Calculated properties

- FeBi2F8 (space group C2/m): DFT-HSE06 minimum first-shell coordination distance d_min of Bi 2.133 angstrom, maximum distance from Bi to its first-shell neighbors 2.831 angstrom
- SrBi2O4 (space group C2/m): HSE06+D3 minimum first-shell coordination distance d_min of Bi 2.005 angstrom, maximum distance from Bi to its first-shell neighbors 2.265 angstrom